Simulation summary

isolated Al atom on a suspended pristine 1T-HfSe2 monolayer, adsorbed state, 48-atom supercell of the sheet
functional: r²SCAN+rVV10
remark: the spin state depends on the k-mesh
highest occupied level relative to vacuum on the atom side: -4.88 eV
E_LUMO vs. vacuum level on the side with the atom: -4.81 eV